Computed values

With HSE06@PBE, we obtain for Cs2SnI6 (Fm-3m) a calculated lowest direct bandgap of 0.962 eV.